First-principles data

r²SCAN shifted to the HSE06 gap predicts that trigonal LaCeO2Se (P3m1) has a static refractive index n(0) of 2.17, an electronic contribution to the dielectric constant of 4.69, an optical constant n at 589 nm of 2.26, a birefringence Δn at long wavelengths of 0.024, a double refraction for 589 nm light of 0.001 and a direct absorption onset at α = 1 μm⁻¹ of 2.73 eV.
r²SCAN+rVV10 shifted to the HSE06 gap gives rhombohedral KNa2SmI6 (R3) a static refractive index n(0) of 1.89, an electronic contribution to the dielectric constant of 3.56, an optical constant n at 589 nm of 1.95, a birefringence Δn at long wavelengths of 0.004, a double refraction for 589 nm light of 0.005 and an Abbe number of 20.
r²SCAN shifted to the HSE06 gap gives monoclinic YAgGe2S6 (C2/c) a static refractive index n(0) of 2.48, an electronic contribution to the dielectric constant of 6.16, an optical constant n at 589 nm of 2.67, a birefringence Δn at long wavelengths of 0.072, a double refraction for 589 nm light of 0.086 and a direct absorption onset at α = 1 μm⁻¹ of 2.67 eV.
r²SCAN shifted to the HSE06 gap gives monoclinic Rb3(AsF6)Cl2 (C2/m) a static refractive index n(0) of 1.44, an electronic contribution to the dielectric constant of 2.07, an optical constant n at 589 nm of 1.45, a birefringence Δn at long wavelengths of 0.010, a double refraction for 589 nm light of 0.012 and an Abbe number of 61.
r²SCAN shifted to the HSE06 gap gives trigonal RbTlMo2O8 (P-3m1) a static refractive index n(0) of 1.84, an electronic contribution to the dielectric constant of 3.37, an optical constant n at 589 nm of 1.88, a birefringence Δn at long wavelengths of 0.030, a double refraction for 589 nm light of 0.030 and an Abbe number of 28.
r²SCAN+rVV10 shifted to the HSE06 gap predicts that Cs2RbGe2Cl7 (C2/m) has a static refractive index n(0) of 1.95, an electronic contribution to the dielectric constant of 3.81, an optical constant n at 589 nm of 2.09, a birefringence Δn at long wavelengths of 0.026, a double refraction for 589 nm light of 0.077 and a direct absorption onset at α = 1 μm⁻¹ of 2.59 eV.
r²SCAN+U shifted to the HSE06 gap gives monoclinic Ca3Cr2O8 (C2) a static refractive index n(0) of 2.09, an electronic contribution to the dielectric constant of 4.38, an optical constant n at 589 nm of 2.34, a birefringence Δn at long wavelengths of 0.095, a double refraction for 589 nm light of 0.217 and a direct absorption onset at α = 1 μm⁻¹ of 2.33 eV.
r²SCAN+rVV10 shifted to the HSE06 gap predicts that monoclinic C2H3BF4LiN (P21/c) has a static refractive index n(0) of 1.43, an electronic contribution to the dielectric constant of 2.04, an optical constant n at 589 nm of 1.44, a birefringence Δn at long wavelengths of 0.096, a double refraction for 589 nm light of 0.102 and an Abbe number of 73.
r²SCAN+rVV10 shifted to the HSE06 gap predicts that trigonal RbHgGa2I8 (P-3) has a static refractive index n(0) of 2.51, an electronic contribution to the dielectric constant of 6.29, an optical constant n at 589 nm of 2.66, a birefringence Δn at long wavelengths of 0.624, a double refraction for 589 nm light of 0.278 and a direct absorption onset at α = 1 μm⁻¹ of 0.72 eV.
r²SCAN+rVV10 shifted to the HSE06 gap predicts that triclinic C14H4Br10 (P-1) has a static refractive index n(0) of 1.96, an electronic contribution to the dielectric constant of 3.83, an optical constant n at 589 nm of 2.02, a birefringence Δn at long wavelengths of 0.478, a double refraction for 589 nm light of 0.539 and an Abbe number of 21.
r²SCAN+U shifted to the HSE06 gap gives triclinic MnIn2VCl6 (P-1) a static refractive index n(0) of 2.01, an electronic contribution to the dielectric constant of 4.06, an optical constant n at 589 nm of 2.08, a birefringence Δn at long wavelengths of 0.010, a double refraction for 589 nm light of 0.008 and an Abbe number of 21.
r²SCAN shifted to the HSE06 gap gives Rb3CeF7 (Cm) a static refractive index n(0) of 1.46, an electronic contribution to the dielectric constant of 2.13, an optical constant n at 589 nm of 1.48, a birefringence Δn at long wavelengths of 0.007, a double refraction for 589 nm light of 0.007 and an Abbe number of 43.
r²SCAN+rVV10 shifted to the HSE06 gap predicts that triclinic Cu(C3H4O3N)2·2H2O (P-1) has a static refractive index n(0) of 1.64, an electronic contribution to the dielectric constant of 2.68, an optical constant n at 589 nm of 1.66, a birefringence Δn at long wavelengths of 0.379, a double refraction for 589 nm light of 0.406 and an Abbe number of 44.
r²SCAN shifted to the HSE06 gap gives trigonal Ba3TiSn2O9 (P-3m1) a static refractive index n(0) of 2.07, an electronic contribution to the dielectric constant of 4.30, an optical constant n at 589 nm of 2.13, a birefringence Δn at long wavelengths of 0.003, a double refraction for 589 nm light of 0.004 and an Abbe number of 29.
r²SCAN+rVV10 shifted to the HSE06 gap gives monoclinic Tl2CaNb2O7 (C2/m) a static refractive index n(0) of 2.32, an electronic contribution to the dielectric constant of 5.37, an optical constant n at 589 nm of 2.41, a birefringence Δn at long wavelengths of 0.150, a double refraction for 589 nm light of 0.173 and a direct absorption onset at α = 1 μm⁻¹ of 4.04 eV.
r²SCAN shifted to the HSE06 gap gives Mg2CdO3 (Cc) a static refractive index n(0) of 1.81, an electronic contribution to the dielectric constant of 3.28, an optical constant n at 589 nm of 1.87, a birefringence Δn at long wavelengths of 0.015, a double refraction for 589 nm light of 0.015 and an Abbe number of 18.